According to r2SCAN, Al2GaLu [P4/mmm, No. 123] has a ΔHf of -0.5 eV/atom.
According to r2SCAN+rVV10, GePtS [P2_13, No. 198] has a magnetic moment of 0.0 μB/atom.
At the r2SCAN+rVV10 level, Ba4Br6O [P6_3mc, No. 186] shows a volume per atom of 33 Å³/atom.
According to r2SCAN, Y3Co4Ga7 [Immm] has a ΔHf of -0.4 eV/atom.